DFT results

According to r²SCAN, triclinic Hg4S5Se3Zn4 (P1) has a theoretical density of 6.388 g cm⁻³, a mean nearest-neighbour (NN) spacing of 2.412 Å, a lattice parameter a of 6.642 Å, a b of 7.038 Å, a c-axis lattice parameter of 8.126 Å and a mean nearest-neighbour (NN) distance of sulfur for a coordination number of 4 of 2.455 Å.

According to r²SCAN, rhombohedral As3Se2 (R-3m) (remark: doubtful: it relaxed to a cell whose proportions differ from the given one's by over 8%; without LO-TO splitting) has a highest phonon wavenumber at q = 0 (without LO–TO splitting) of 294 cm⁻¹.

According to HSE, rhombohedral Al2InN4Sc (R3m) has a calculated Eg of 2.75 eV.

At the GGA-PBEsol level, monoclinic Cs2Mg2SnTe4 (C2/m) shows a lowest zone-centre optic mode frequency (negative when imaginary) of 39.59 cm⁻¹, a relative permittivity εr (electronic contribution, averaged over directions) of 7.173 and a long-wavelength index of refraction (isotropic average) of 2.678.

According to GGA-PBEsol, beta-BaO8P2Zr has a C44 of 42.94 GPa, a Poisson's ratio (Voigt–Reuss–Hill average) of 0.257, a polycrystalline longitudinal sound velocity of 5.674 km s⁻¹, a transverse elastic wave velocity in the polycrystal of 3.247 km s⁻¹ and an elastic-constant Debye temperature TD of 436.0 K.

At the MS-B86bl level, Ga3AlN2P2 (R3m) (remark: doubtful: it includes the strain energy of another functional's geometry) shows a formation energy per atom of -0.22 eV per atom.

At the HISS level, tetragonal N4WZn3 (I-42m) shows an atomic volume of 12.1 Å3/atom.

At the GGA-PBEsol level, monoclinic Al2AsGaInSb3 (Pm) shows a polycrystalline longitudinal sound velocity of 4.318 km s⁻¹, a transverse elastic wave velocity in the polycrystal of 2.411 km s⁻¹ and an elastic-constant Debye temperature TD of 261.3 K.

According to r²SCAN, HfZrTa2Ge2 (I4mm) (-1% uniaxial strain along [110]) has a mean lateral strain ε_lat of 0.146 %.

According to GGA-PBEsol, rhombohedral AlInLa2O6 (R-3) (remark: doubtful: the cell and its end members may not have kept one structure) has a formation energy referenced to the R-3c phases of LaAlO3 and LaInO3 of 23.91 meV/atom.

According to HSE06+D3(BJ), rhombohedral ordered InSe0.75S0.25 (R3m) (+1% biaxial strain in the (0001) plane) has an atomic volume of 27.7 Å3/atom.

At the PET-OMat-S (machine-learned potential) level, cubic Au4BaSb (F-43m) shows a lowest zone-centre optic mode frequency (negative when imaginary) of 38.45 cm⁻¹.

At the M06-SX level, P2S3 (P-1) shows a calculated Eg of 3.02 eV.

According to GGA-PBEsol, rhombohedral KNbO3 (+1% biaxial strain in the (10-10) plane, other dimensions held) has a calculated minimum vertical band gap of 3.161 eV.

According to HSE, SrGa3Al4 (P4/mmm) has a C33 of 122.1 GPa, a C44 of 46.79 GPa, a Poisson's ratio (Voigt–Reuss–Hill average) of 0.253, a polycrystalline longitudinal sound velocity of 5.176 km s⁻¹, a transverse elastic wave velocity in the polycrystal of 2.975 km s⁻¹ and an elastic-constant Debye temperature TD of 359.7 K.

According to LDA, monoclinic Ag10InSn (C2/m) (-1.5% biaxial strain in the (001) plane) has a DOS within ~0.4 eV of EF of 0.292 states/eV per atom.

At the r²SCAN level, C15 Co2Zr (Fd-3m) (+1.6% uniaxial strain along [001]) shows a c-axis resistivity–mean free path product of 8.174 10⁻¹⁶ Ω m², a strain energy of 2.285 meV/atom and a uniaxial stress (+ tensile, − compressive) of 3.352 GPa.

According to r²SCAN+D3(BJ), tetragonal Al4CuIr2Mo (P4mm) has a net spin moment of 0.11 μ_B/atom.

According to GGA-PBEsol, Ba3Ca (P-6m2) (remark: doubtful) has a mean carrier speed at the Fermi energy of 1.955 10⁵ m/s.

At the GGA-PBEsol level, orthorhombic Au2K2S3Se (Amm2) shows a relative permittivity εr (electronic contribution, averaged over directions) of 7.026 and a long-wavelength index of refraction (isotropic average) of 2.651.

According to LDA, hexagonal BCdMg2N3 (P6_3/mmc) has a formation energy per atom of -0.67 eV per atom.

According to PBEsol+DMFT, tetragonal LuMnNO (P4/mmm) (remark: not the ground state) has a largest long-lived d-shell local moment in the paramagnetic state of 4.780 μB and a max. d-shell μ_inst of 4.803 μB.

According to PET-OMat-S (machine-learned potential), tetragonal InTiZnZr (P4mm) has a Voigt–Reuss–Hill shear modulus of 41.74 GPa, an isotropic Young's modulus in the Voigt–Reuss–Hill (VRH) scheme of 109.1 GPa, a C11 of 130.6 GPa, a C12 of 78.89 GPa, a C13 of 76.12 GPa and a C33 of 127.5 GPa.

According to SevenNet-l3i5 (machine-learned potential), tetragonal Ge2N2O (I4/mmm) (remark: without LO-TO splitting) has a highest phonon wavenumber at q = 0 (without LO–TO splitting) of 788 cm⁻¹.